First-principles data

According to DFT-HSE06, ZrRhPdCo (Pmmm) has a magnetic moment per atom of 0.45 μB/atom.

At the DFT-r2SCAN level, tetragonal WNi<sub>5</sub>Al<sub>4</sub> (P4/mmm, No. 123) (+1.5% biaxial strain in the (001) plane) shows a strain perpendicular to the (001) plane of -1.836 %.

At the r²SCAN+rVV10 level, orthorhombic CSe<sub>2</sub> (Pbcn, No. 60) (at 4 GPa) shows an enthalpy relative to the P42/mnm phase of -22.02 meV/atom.

According to DFT-HSE06, rhombohedral Rb<sub>2</sub>KCu<sub>3</sub>As<sub>2</sub> (R-3m, No. 166) has an atomic volume of 27.3 Å³ per atom.